Within DFT (r2SCAN), the tantalum zinc nitride Ta3ZnN (Cmcm, No. 63) is found to have a net spin moment of 0.0 μB/atom.
V3O5 (P2/c) was studied in r2SCAN+U, where its calculated bandgap energy equals 0.6 eV. Experimentally, V3O5 (P2/c) has an optical gap of 0.62 eV (298 K).